PdPtPTe3 (C2/m) was studied in r²SCAN, where its density of states within about 0.4 eV of the Fermi level equals 0.361 states/eV per atom and its energy of mixing from Pd2PTe3 and Pt2PTe3 in the P-3m1 structure equals 5.484 meV/atom. A neutral C interstitial in ScZr3Sn2 (P-4m2) (24-atom cell) was studied in HSE06, where its density of states within about 0.4 eV of the Fermi level equals 0.543 states/eV per atom. Neutral antisite In on the Pt sublattice (next to 1 Hf, 3 In, 4 Pt and 3 Sc) in ScHfPt₄In₂ (P6̄m2, No. 187) (32-atom cell) was studied in PBEsol, where its density of states within about 0.4 eV of the Fermi level equals 0.444 states/eV per atom. A substitutional Co impurity at the Pd site (12-fold site) in Pd₅ZnSe (P4/mmm, No. 123) (1 in 20) was studied in r²SCAN, where its density of states within about 0.4 eV of the Fermi level equals 0.331 states/eV per atom, its spin polarisation near the Fermi level equals -1.98 %, its net spin moment of the cell equals 2.179 μB and its largest spin moment on one atom equals 2.127 μB. Within HISS, Fe substituting for Mn in V2MoMn (Fm-3m) (1 in 8) is found to have a density of states within about 0.4 eV of the Fermi level of 0.510 states/eV per atom. Within rSCAN, a substitutional O impurity at the C site (site 1 of 3) in W₄MoC₅ (P6̄m2, No. 187) (20% O) is found to have a density of states within about 0.4 eV of the Fermi level of 0.170 states/eV per atom. A substitutional Co impurity at the In site (site 1 of 2) in InSb (Cmcm, No. 63) (16.7% Co) was studied in OFR2 (remark: doubtful: the cells may differ in a second way, such as a distortion that only some of them made, so their differences needn't come from the stated change), where its density of states within about 0.4 eV of the Fermi level equals 0.519 states/eV per atom. Ti₁₃Mo₁₃Si₂C₂₄ (P1, No. 1) (far pair) was studied in PBEsol (remark: doubtful: the cells may differ in a second way, such as a distortion that only some of them made, so their differences needn't come from the stated change), where its density of states within about 0.4 eV of the Fermi level equals 0.132 states/eV per atom.